## removal of one fluorine atom from an isolated C<sub>5</sub>F<sub>10</sub>O molecule to leave CF<sub>3</sub>C(O)C(CF<sub>3</sub>)<sub>2</sub>, parent molecule: perfluoro(3-methyl-2-butanone)
PBE0-D3(BJ)//ωB97X-D3(BJ) results
remark: not checked against measurements
bond dissociation energy at 0 K: 4.23 eV

## gas-phase dissociation Hdmap → CH2NMe2 + CH3CHOH, parent molecule: 1-dimethylamino-2-propanol
B2GP-PLYP-D3(BJ)//ωB97X-D3(BJ) results
remark: not checked against measurements
bond dissociation energy at 0 K: 3.26 eV

## removal of one fluorine atom from an isolated FeOF molecule to leave FeO
ωB97M-V//ωB97X-D3(BJ) results
remark: not checked against measurements; the double hybrid and the other functionals disagree; a ground state's spin is unsure
bond dissociation energy at 0 K: 4.92 eV

## bond breaking in a free BeS molecule to give neutral Be and S atoms
PBE0-D3(BJ)//ωB97X-D3(BJ) results
remark: not checked against measurements
bond dissociation energy at 0 K: 3.39 eV

## gas-phase dissociation ZnCl2(NHMe2) → ZnCl(NHMe2) + Cl
ωB97M-V//ωB97X-D3(BJ) results
remark: not checked against measurements
bond dissociation energy at 0 K: 4.69 eV

## gas-phase dissociation SnMe2(OMe) → SnMe(OMe) + CH3
ωB97M-V//ωB97X-D3(BJ) results
remark: not checked against measurements
bond dissociation energy at 0 K: 1.25 eV

## gas-phase dissociation ZnMe(iBu) → ZnMe + iBu
B2GP-PLYP-D3(BJ)//ωB97X-D3(BJ) results
remark: not checked against measurements
bond dissociation energy at 0 K: 2.94 eV

## gas-phase dissociation GeHMe2Cl → GeHMeCl + CH3
PBE0-D3(BJ)//ωB97X-D3(BJ) results
remark: not checked against measurements
bond dissociation energy at 0 K: 3.31 eV